First-principles data

At the PBE0-D3(BJ)//ωB97X-D3(BJ) level, the gas-phase formation of Hf(OH)3I and HI from Hf(OH)2I2 and H2O by protonolysis (remark: the same calculation in ωB97M-V missed its lab check on activation energies; the saddle lies below the separated products) shows an enthalpy of the singlet transition state relative to the separated reactants at 298 K of 20.4 kJ mol⁻¹.

According to LAK ΔSCF on r2SCAN geometries, a Zn atom (neighbours O at 1.97, 2.05, 2.17 and 2.49 Å; H at 1.63 Å; nearest metal Ga at 2.90 Å; 1.63 Å from the defect) at an O vacancy with one H 2.5 Å away (charge -1; as H on metal; the missing O was bonded to 1 Ga and 2 Zn; the metals nearest to the vacant site are Ga at 1.6 Å, Zn at 1.7 Å, Zn at 2.2 Å, Ga at 2.9 Å and Ga at 3.3 Å) in non-crystalline Ga-Zn oxide of metal composition Ga:Zn = 1:1 (remark: not checked against measurements; a learned potential made the glass; metals trap two of the electrons; without the cell's charged background, about 0.2 eV higher per unit of positive charge) has a Zn 2p chemical shift in binding energy, referenced to the average of all Zn sites in the defect-free film of -0.18 eV.

At the B3LYP-D4/C-PCM level, Si–Si bond cleavage in the silicon cluster model SiH2F-SiH3 by HF and H3O⁺ in aqueous solution (microsolvated by 3 additional H2O, c(preassociated etchant) = 1 mol/L, associative path) (remark: this method missed its lab check) shows a Gibbs free energy increase at 25 °C between the two points that define the ωB97M-V barrier of 136.4 kJ mol⁻¹.

At the PBEsol ΔSCF on r2SCAN+rVV10 geometries level, a surface Si atom (bonded to 3 Si; 1.1 Å below the adsorbate-free surface's top heavy atom) beside intact adsorbed acetic acid on bare Si(111), with adatoms and rest atoms (2×2) (coverage 0.65 per nm²) (remark: the real surface's full reconstruction is left out; at best metastable, as a reacted form is lower; a bond of the surface opens) shows a BE(Si 2p3/2) relative to E_vac of the surface prior to adsorption (single-line experimental calibration) of 103.52 eV and a Si 2p3/2 chemical shift referenced to the substrate's own Si 2p3/2 line of -0.71 eV.

According to ωB97X-D3(BJ), the gas-phase protolysis AlH(CH3)2 + CH3CH(CH3)OH → AlH(CH3CH(CH3)O)(CH3) + CH4 has an entropy of activation at 298 K and 1 bar (singlet pathway, from separated reactants) of -183.1 J/(mol K) and a ZPVE term in the enthalpy barrier for the singlet channel with respect to infinitely separated reactants of -2.1 kJ mol⁻¹.

According to GGA-PBEsol, a Hf adatom on Mo(211) (remark: the same calculation in r2SCAN+rVV10 missed its lab check on metal adatoms) has an energy change on adsorbing an isolated atom on the surface (negative if bound) of -7.327 eV.

At the PBEsol ΔSCF on r2SCAN+rVV10 geometries level, a C atom (in C5H7O2; bonded to O and 2 C; one of 2 alike) of reacted acetylacetone (enol) (split into C5H7O2 (on In) and H (on O)) on fluorinated bixbyite In2O3(111), with 3.4 bridging F per nm² (coverage 0.56 per nm²) (remark: its lab check passed, but had no case like this; other products may be lower) shows a BE(C 1s) relative to E_vac of the surface prior to adsorption (single-line experimental calibration) of 292.24 eV.

At the PBEsol on r2SCAN+rVV10 geometries level, a free-standing (-111) film of 6 cation layers cut from monoclinic (P21/c) HfO2 (with 2 H2O taken up on each face, doped with 1 Si for Hf per 44 Å² cell, dopants in the second cation layer) (remark: not checked against measurements) shows an E_sol (α-cristobalite in, m-HfO2 out) of 1.779 eV per Si.